Computed values

Calculations on CMo2 in P-3m1 (+1.5% (10-10) biaxial strain) with HSE yield a lowest zone-center optical phonon frequency (negative if imaginary) of 187.6 cm^-1.
With BLYP, we obtain for Rb2SeBr4 in I4/mmm (+2% (110) biaxial strain) a lowest zone-center optical phonon frequency (negative if imaginary) of 28.13 cm^-1, a direction-averaged optical dielectric constant of 2.960 and a n_∞ (orientational average) of 1.720.
With r²SCAN+D3(BJ), we obtain for lithium platinate in C2/m a lowest zone-center optical phonon frequency (negative if imaginary) of 157.9 cm^-1, a direction-averaged optical dielectric constant of 5.053 and a n_∞ (orientational average) of 2.248.
With PET-MAD-S 1.6+D3(BJ) (machine-learned potential), we obtain for CdZn3Se2Te2 in Cm a lowest zone-center optical phonon frequency (negative if imaginary) of 41.46 cm^-1.